First-principles data

Sr₂NBr (101̄4)/Bi₂O₂Se (103) interface | r2SCAN+rVV10 | ideal work of separation 1.19 J/m^2 | shortest film–substrate distance 2.37 Å | interfacial dipole energy -2.60 eV
AlGa₃N₄ (010) [wurtzite (11-20)]/InGaN₂ (010) [wurtzite (10-10)] interface | r2SCAN+rVV10 | ideal work of separation 2.03 J/m^2 | shortest film–substrate distance 1.55 Å | interfacial dipole energy -0.390 eV
tetragonal Fe2 Si2 Y1 (I4/mmm), (116) slab | r2SCAN | E_vac − E_F 4.0 eV
Na (100)/NbPd₃ (001) interface | r2SCAN+rVV10 | ideal work of separation 1.43 J/m^2 | shortest film–substrate distance 2.73 Å | contact potential V_c -1.75 eV
film of Ag (111) on trigonal GeO₂ (101̄1) | r2SCAN+rVV10 with HSE06 band edges (remark: this method failed a lab check: a barrier's change between two metals on one substrate) | n-SBH 1.77 eV | p-SBH 3.66 eV
Ba₂ZrO₄ (001) on GaSb (100), fit 2 | r2SCAN+rVV10 with HSE06 band edges | valence band offset E_v(Ba₂ZrO₄) − E_v(GaSb) -3.39 eV | conduction band offset E_c(Ba₂ZrO₄) − E_c(GaSb) 0.607 eV
In₀.₁₈₇₅Al₀.₀₆₂₅Ga₀.₇₅As/AlGaAs (Al fraction 0.875) interface (substrate: GaAs(001)) | HSE06+SOC | conduction band offset E_c(Al₀.₈₇₅Ga₀.₁₂₅As) − E_c(In₀.₁₈₇₅Al₀.₀₆₂₅Ga₀.₇₅As) 0.298 eV | valence band offset E_v(In₀.₁₈₇₅Al₀.₀₆₂₅Ga₀.₇₅As) − E_v(Al₀.₈₇₅Ga₀.₁₂₅As) 0.545 eV | theoretical bandgap of In₀.₁₈₇₅Al₀.₀₆₂₅Ga₀.₇₅As 1.12 eV | theoretical bandgap of Al₀.₈₇₅Ga₀.₁₂₅As 1.96 eV
2D heterostructure MoS₂/BiTeBr | r2SCAN+rVV10 | adhesion energy 12.8 meV/Å² | interlayer distance d 3.37 Å | interface dipole potential step 0.0171 eV
cubic CdS (100)/Si (100) interface | r2SCAN+rVV10 | shortest film–substrate distance 2.15 Å | interfacial dipole energy 1.30 eV
ZnO (F-43m) | r2SCAN+rVV10 | formation enthalpy -1.7 eV/atom; vs experiment: ZnO (P63mc): formation enthalpy = -83.17 kcal/mol (powder, 298 K, inactive, BET 0.5 m2/g)
(Sc,Na)O_x-inserted amorphous SiO₂/HfO₂ (inserted cations: 75% Sc, 25% Na) | r2SCAN (remark: a learned potential made the glass) | Vth change -0.631 V | added thickness 1.94 Å | ΔE per cation vs. crystalline oxide -0.210 eV
In₀.₈₁₂₅Ga₀.₁₈₇₅As₀.₆₈₇₅P₀.₃₁₂₅/InGaAs (In fraction 0.625) interface (substrate: InP(001)) | HSE06+SOC | conduction band offset E_c(In₀.₆₂₅Ga₀.₃₇₅As) − E_c(In₀.₈₁₂₅Ga₀.₁₈₇₅As₀.₆₈₇₅P₀.₃₁₂₅) -0.0931 eV | valence band offset E_v(In₀.₈₁₂₅Ga₀.₁₈₇₅As₀.₆₈₇₅P₀.₃₁₂₅) − E_v(In₀.₆₂₅Ga₀.₃₇₅As) -0.0996 eV | theoretical bandgap of In₀.₈₁₂₅Ga₀.₁₈₇₅As₀.₆₈₇₅P₀.₃₁₂₅ 0.728 eV | theoretical bandgap of In₀.₆₂₅Ga₀.₃₇₅As 0.536 eV
film of Cu (111) on Mg₄Nb₂O₉ (0001) | r2SCAN+rVV10 with HSE06 band edges (remark: this method failed a lab check: a barrier's change between two metals on one substrate) | n-SBH 2.13 eV | p-SBH 3.11 eV
Li (110)/AlB2-type YSi₂ (101̄0) interface | r2SCAN+rVV10 | ideal work of separation 1.96 J/m^2 | shortest film–substrate distance 2.51 Å | contact potential V_c -1.34 eV
CdCN₂ (011̄2)/GaP (100) interface | r2SCAN+rVV10 | ideal work of separation 0.807 J/m^2 | shortest film–substrate distance 2.02 Å | interfacial dipole energy -0.811 eV
film of WTe₂ (001) on SrHBr (001) | r2SCAN+rVV10 with HSE06 band edges (remark: this method failed a lab check: a barrier's change between two metals on one substrate) | n-SBH 2.39 eV | p-SBH 2.39 eV
Al (110)/LaYO₃ (001) interface, fit 3 | r2SCAN+rVV10 (remark: this method failed a lab check: work of separation) | ideal work of separation 1.54 J/m^2
MgS (100)/Ba₃GeO (010) interface | r2SCAN+rVV10 | ideal work of separation 0.725 J/m^2 | shortest film–substrate distance 1.95 Å | interfacial dipole energy 1.16 eV
hexagonal C2 Hf3 S1 (P6₃/mmc) | r2SCAN | formation enthalpy -1.4 eV/atom
Bi₂Ir₂O₇ (111)/La₂O₂S (0001) interface | r2SCAN+rVV10 | shortest film–substrate distance 2.16 Å | interfacial dipole energy 1.73 eV
film of Mo₃Te₄ (112̄0) on AlGaAs₂ (100) [zincblende (110)] | r2SCAN+rVV10 with HSE06 band edges (remark: this method failed a lab check: a barrier's change between two metals on one substrate) | n-SBH 1.07 eV | p-SBH 0.684 eV
Fm-3m Ag(100) on P-6m2 WC(10-10) | r2SCAN+rVV10 | ideal work of separation 2.60 J/m^2 | shortest film–substrate distance 2.46 Å | contact potential V_c -1.17 eV
WN (0001)/Ag₂BaS₂ (0001) interface | r2SCAN+rVV10 | shortest film–substrate distance 2.25 Å | interfacial dipole energy 1.03 eV
I41/amd TiO2(101) on Ima2 Ca2Al2O5(010) | r2SCAN+rVV10 | ideal work of separation 2.18 J/m^2 | shortest film–substrate distance 1.78 Å | interfacial dipole energy 0.466 eV